Calculations on Ru substituting for W at the coincidence interface of tetragonal WSi2(110) with Ti-terminated TiN(111) (one solute atom per 0.71 nm², matched at 4:9 surface cells, rotated by 0.2°, TiN strained by 1.2% and 0.4%) with r2SCAN (remark: not checked against measurements; an idealized interface, with no sites tried inside the TiN; the conductor would break within itself first) yield a free-surface segregation energy E_seg^FS (solute on the TiN fracture surface, referenced to a substitutional site in bulk WSi2, negative if bound) of 1.03 eV.